{"formula": "1T-HfSe2", "sg": "P-3m1", "xc": "optB88-vdW", "mean atomic volume [A^3/atom]": 25.4}